Simulation summary

compound & system & method & V–ligand bond length (O donor) [Å] & V–O bond length for the oxo ligand [Å] & V–OH bond length [Å] \\
\hline
[VO(H3SiO4)(OH)2] dissolved in water & tetrahedral, singlet, ligand bound by 1 O, protonated at O ×3; ligand, in any protonation state: silicate & B3LYP-D4/C-PCM with no outer waters & 1.775 & 1.574 & 1.768 \\